DFT results

When a neutral O vacancy in Lu2O2Se in P63/mmc (30-atom cell) is calculated with HSE12, the computed widest gap near the Fermi level is 2.063 eV and the computed gap between filled and empty levels is 2.063 eV.